r2SCAN meta-GGA predicts that a Zn atom (bonded to 4 O; 3.13 Å from the defect) at interstitial H (charge -1; as a hydroxyl; nearest metals Zn at 2.4 Å, Zn at 2.4 Å, Ga at 2.6 Å, In at 2.7 Å and Ga at 3.0 Å) in amorphous In-Ga-Zn oxide (In:Ga:Zn = 1:3:6) (remark: such values missed their lab check; a learned potential made the glass; metals trap two of the electrons, and in HSE06 such forms are almost never as stable as charge +1; includes a lasting rearrangement of the glass) has a quadrupole coupling C_Q of ⁶⁷Zn of 17.5 MHz and a field-gradient asymmetry η of 0.79. LAK on r²SCAN geometries gives a Zn atom (bonded to 4 O; 2.40 Å from the defect) at interstitial H (charge +1; as a hydroxyl; nearest metals Zn at 2.3 Å, Zn at 2.4 Å, Ga at 2.5 Å, Zn at 2.8 Å and Zn at 3.0 Å) in amorphous Ga-Zn oxide (Ga:Zn = 1:2) (remark: such values missed their lab check; a learned potential made the glass; the sign means little, as η is near 1) a quadrupole coupling C_Q of ⁶⁷Zn of -14.2 MHz. HSE06 on r²SCAN geometries predicts that a Zn atom (neighbours O at 1.92, 1.95 and 1.97 Å; H at 1.81 Å; nearest metal Zn at 3.06 Å; 1.81 Å from the defect) at interstitial H (charge -1; as H on metal; nearest metals Zn at 1.8 Å, In at 1.9 Å, Zn at 2.3 Å, Zn at 2.9 Å and In at 3.5 Å) in amorphous indium zinc oxide with an atomic In:Zn ratio of 2:1 (remark: such values missed their lab check; a learned potential made the glass; usually not the lowest form at this charge) has a quadrupole coupling C_Q of ⁶⁷Zn of 27.5 MHz and a field-gradient asymmetry η of 0.65. LAK on r²SCAN geometries gives a Zn atom (bonded to 4 O; 3.69 Å from the defect) at interstitial H (charge -1; as a hydroxyl; nearest metals Ga at 2.4 Å, Zn at 2.4 Å, Zn at 2.8 Å, Zn at 3.0 Å and Zn at 3.1 Å) in amorphous gallium zinc oxide with an atomic Ga:Zn ratio of 1:5 (remark: such values missed their lab check; a learned potential made the glass; metals trap two of the electrons, and in HSE06 such forms are almost never as stable as charge +1; includes a lasting rearrangement of the glass) a quadrupole coupling C_Q of ⁶⁷Zn of 8.8 MHz. HSE06 on r²SCAN geometries predicts that a Zn atom (bonded to 4 O; 2.96 Å from the defect) at interstitial H (charge +1; as a hydroxyl; nearest metals Zn at 2.3 Å, Zn at 2.3 Å, Zn at 2.6 Å, Zn at 2.9 Å and In at 3.0 Å) in amorphous In-Zn oxide (In:Zn = 1:1) (remark: such values missed their lab check; a learned potential made the glass) has a quadrupole coupling C_Q of ⁶⁷Zn of 22.5 MHz. r2SCAN meta-GGA gives a Zn atom (bonded to 4 O; 3.79 Å from the defect) at interstitial H (charge +1; as a hydroxyl; nearest metals Zn at 2.3 Å, Zn at 2.4 Å, Zn at 2.5 Å, In at 2.6 Å and Zn at 2.7 Å) in amorphous indium zinc oxide with an atomic In:Zn ratio of 1:2 (remark: such values missed their lab check; a learned potential made the glass; includes a lasting rearrangement of the glass) a quadrupole coupling C_Q of ⁶⁷Zn of 12.4 MHz and a field-gradient asymmetry η of 0.77. HSE06 on r²SCAN geometries predicts that a Zn atom (bonded to 4 O; 3.93 Å from the defect) at an O vacancy holding two H (charge +2; as one H on metal and a hydroxyl; the missing O was bonded to 1 In and 3 Zn; nearest metals In at 1.9 Å, Zn at 2.2 Å, Zn at 2.2 Å, Zn at 2.3 Å and In at 3.3 Å) in amorphous indium zinc oxide with an atomic In:Zn ratio of 1:3 (remark: such values missed their lab check; a learned potential made the glass) has a quadrupole coupling C_Q of ⁶⁷Zn of 16.5 MHz. r2SCAN meta-GGA gives a Zn atom (with a share of the trapped electrons; neighbours O at 1.98, 1.99 and 2.14 Å; nearest metal Ga at 2.44 Å; 3.31 Å from the defect) at interstitial H (charge -1; as a hydroxyl; nearest metals Ga at 2.4 Å, Zn at 2.7 Å, Ga at 2.7 Å, Ga at 3.0 Å and Zn at 3.1 Å) in amorphous gallium zinc oxide with an atomic Ga:Zn ratio of 2:1 (remark: such values missed their lab check; a learned potential made the glass; metals trap two of the electrons) a quadrupole coupling C_Q of ⁶⁷Zn of 19.5 MHz and a field-gradient asymmetry η of 0.30. HSE06 on r²SCAN geometries predicts that a Zn atom (bonded to 4 O; 3.44 Å from the defect) at an O vacancy with one H 2.4 Å away (charge -1; as H on metal; the missing O was bonded to 1 In and 2 Zn; the metals nearest to the vacant site are Zn at 1.5 Å, Zn at 1.6 Å, In at 2.4 Å, Zn at 2.8 Å and Zn at 2.9 Å) in amorphous In-Ga-Zn oxide (In:Ga:Zn = 5:1:6) (remark: such values missed their lab check; a learned potential made the glass; it may ionize in a larger cell; metals trap two of the electrons, and in HSE06 such forms are almost never as stable as charge +1) has a quadrupole coupling C_Q of ⁶⁷Zn of 26.7 MHz. HSE06 on r²SCAN geometries gives a Zn atom (bonded to 4 O; 3.16 Å from the defect) at an O vacancy (charge 0; the missing O was bonded to 1 In and 2 Ga; nearest metals Ga at 1.6 Å, Ga at 1.8 Å, In at 2.5 Å, Ga at 3.0 Å and Zn at 3.2 Å) in In-Ga-Zn oxide (amorphous, 1:3:2 metal atomic ratio) (remark: such values missed their lab check; a learned potential made the glass) a quadrupole coupling C_Q of ⁶⁷Zn of 14.5 MHz. LAK on r²SCAN geometries gives a Zn atom (bonded to 4 O at 1.91 to 2.08 Å) in amorphous indium zinc oxide with an atomic In:Zn ratio of 1:5 (defect-free, quenched sample 5) (remark: such values missed their lab check; a learned potential made the glass) a quadrupole coupling C_Q of ⁶⁷Zn of -16.7 MHz. r2SCAN meta-GGA predicts that a Zn atom (bonded to 5 O; 3.65 Å from the defect) at an O vacancy with one H 2.8 Å away (charge -1; as H on metal; the missing O was bonded to 2 In, 1 Ga and 1 Zn; the metals nearest to the vacant site are In at 1.5 Å, In at 2.1 Å, Zn at 2.2 Å, Ga at 2.2 Å and Ga at 3.4 Å) in In-Ga-Zn oxide (amorphous, 3:1:2 metal atomic ratio) (remark: such values missed their lab check; a learned potential made the glass; metals trap two of the electrons, and in HSE06 such forms are almost never as stable as charge +1) has a quadrupole coupling C_Q of ⁶⁷Zn of -26.3 MHz and a field-gradient asymmetry η of 0.56. LAK on r²SCAN geometries predicts that a Zn atom (bonded to 3 O; to 4 O without the defect; 1.68 Å from the defect) at an O vacancy (charge 0; the missing O was bonded to 1 In, 1 Ga and 1 Zn; nearest metals Ga at 1.7 Å, Zn at 1.7 Å, In at 2.2 Å, In at 3.0 Å and Zn at 3.3 Å) in In-Ga-Zn oxide (amorphous, 2:1:3 metal atomic ratio) (remark: such values missed their lab check; a learned potential made the glass) has a quadrupole coupling C_Q of ⁶⁷Zn of -10.6 MHz. LAK on r²SCAN geometries gives a Zn atom (bonded to 4 O; 3.67 Å from the defect) at an O vacancy with one H 2.2 Å away (charge -1; as H on metal; the missing O was bonded to 1 Ga and 3 Zn; the metals nearest to the vacant site are Ga at 1.5 Å, Zn at 1.7 Å, Zn at 1.8 Å, Zn at 2.0 Å and Ga at 3.3 Å) in amorphous gallium zinc oxide with an atomic Ga:Zn ratio of 1:1 (remark: such values missed their lab check; a learned potential made the glass; metals trap two of the electrons; the sign means little, as η is near 1) a quadrupole coupling C_Q of ⁶⁷Zn of -20.9 MHz. HSE06 on r²SCAN geometries predicts that a Zn atom (with a share of the trapped electrons; neighbours O at 1.98, 2.17 and 2.20 Å; nearest metal In at 2.58 Å; 1.57 Å from the defect) at an O vacancy with one H 3.0 Å away (charge -1; as H on metal; the missing O was bonded to 1 In, 1 Ga and 1 Zn; the metals nearest to the vacant site are Zn at 1.6 Å, In at 2.0 Å, Ga at 2.5 Å, Zn at 3.1 Å and Zn at 3.5 Å) in InGaZnO4 (amorphous, quench rate = 270 K/ps) (remark: such values missed their lab check; a learned potential made the glass; it may ionize in a larger cell; metals trap two of the electrons, and in HSE06 such forms are almost never as stable as charge +1; includes a lasting rearrangement of the glass) has a quadrupole coupling C_Q of ⁶⁷Zn of -26.9 MHz and a field-gradient asymmetry η of 0.50. LAK on r²SCAN geometries gives a Zn atom (bonded to 5 O; to 4 O without the defect; 2.67 Å from the defect) at interstitial H (charge -1; as a hydroxyl; nearest metals Ga at 2.3 Å, Ga at 2.5 Å, Ga at 2.6 Å, Zn at 2.7 Å and Ga at 2.9 Å) in amorphous gallium zinc oxide with an atomic Ga:Zn ratio of 5:1 (remark: such values missed their lab check; a learned potential made the glass; metals trap two of the electrons) a quadrupole coupling C_Q of ⁶⁷Zn of 21.7 MHz. r2SCAN meta-GGA predicts that a Zn atom (bonded to 4 O; 3.87 Å from the defect) at an O vacancy holding two H (charge 0; as two H on metals; the missing O was bonded to 2 In and 2 Zn; nearest metals In at 2.0 Å, Zn at 2.1 Å, Zn at 2.2 Å, In at 2.9 Å and Ga at 3.1 Å) in amorphous In-Ga-Zn oxide (In:Ga:Zn = 1:1:4) (remark: such values missed their lab check; a learned potential made the glass) has a quadrupole coupling C_Q of ⁶⁷Zn of 30.1 MHz and a field-gradient asymmetry η of 0.85.